Calculated properties

| Crystal | Symmetry | System | Functional | Result |
|---|---|---|---|---|
| Ag3NbS4 | P-43m | - | DFT (r2SCAN) | crystallographic density Dx 4.81 g/cm3; energy above the convex hull of competing phases 32 meV/atom; cohesive energy per atom 3.89 eV atom⁻¹ |
| intermetallic YbCuBi | P63mc | (11-22)-oriented surface | r2SCAN+rVV10 | specific surface energy 1.08 J m-2 |
| CaBeO2 | P3121 | Al on Be's site | the study of a defect in HSE06 (on r2SCAN+rVV10's structures) | dopant donor ionisation energy from the conduction-band edge calculated with HSE06 1.33 eV; HSE06 defect acceptor level above the VBM 5.61 eV; distance of the deepest charge transition level from the closer band edge, calculated with HSE06 1.33 eV |
| β-NaN3 | - | (01-12)-oriented surface | r2SCAN+rVV10 | specific surface energy 0.22 J m-2 |
| SrNd4S5F4 | P4/nmm | - | DFT (r2SCAN) | enthalpy of formation -3.19 eV atom⁻¹ |
| LiBeP | P4/nmm | - | DFT (r2SCAN) | bulk modulus B 65 GPa |
| TlAc2I2 | R-3m | - | vdW-DF3-opt2 | enthalpy of formation -0.97 eV atom⁻¹ |
| intermetallic Sr2PdAu | Fm-3m | (2 1 1)-oriented surface | DFT (r2SCAN) | specific surface energy 0.63 J m-2 |
| cesium thulium sulfide CsTmS2 | P63/mmc | - | r2SCAN+rVV10 | V/N 27.6 Å3/atom |
| +1.5%-strained surface with H3C–Si(NH)–Si–OCH3 dimers | - | - | DFT (PBE) | energy cost of strain and steric crowding 1.27 eV per dimer; electron removal energy 3.66 eV |
| HeNb10Ge6 | P-31m | NSP calculation | DFT (r2SCAN) | crystallographic density Dx 8.29 g/cm3; cohesive energy per atom 5.42 eV atom⁻¹; electronic DOS g(EF) 0.378 per eV per atom |
| CaSn3 | Pm-3m | (100) surface | r2SCAN+rVV10 | specific surface energy 0.69 J m-2 |